r2SCAN run on TiPbS3 [Pm-3m] finished: density of states within about 0.2 eV of the Fermi energy = 0.224 states/eV per atom